Simulation summary

According to r²SCAN+U, MnRb$_{4}$F$_{6}$ (#167) has a spin splitting between the valence band edges of 2.79 eV and a width of the fully spin-polarized energy window above the CBM of 0.17 eV.